First-principles data

| crystal | space group | system | theory | surface formation energy [J/m2] |
|---|---|---|---|---|
| Ga2Al2Sb3As | P-4m2 | (100) surface | r²SCAN | 0.62 |